Simulation summary

Compound; Symmetry; Case; Theory; RPBE energy above the lower-energy polymorph in the attempt's report [meV atom⁻¹]
B2 GaNi; -; compare: structure; RPBE against the same structure; 54
CaMg2Bi2; P63/mmc; compare: structure; RPBE against the same structure; 42
SrB2O4; Pbcn; compare: structure; RPBE against the same structure; -56
Na3PO4; Pmn21; compare: structure; RPBE against the same structure; -14